{"formula": "bare GaAs(110)", "case": "reaction SiH3(NiPr2) → SiH3* + NiPr2* (dissociative adsorption), 1.35 nm² cell", "xc": "r2SCAN+rVV10", "Bader charge of the reacting Ga atom at the transition state [e]": 0.93, "Bader charge of the reacting As atom at the transition state [e]": -0.87, "Bader charge of the reacting Si atom at the transition state [e]": 2.60, "Bader charge of the reacting N atom at the transition state [e]": -1.26}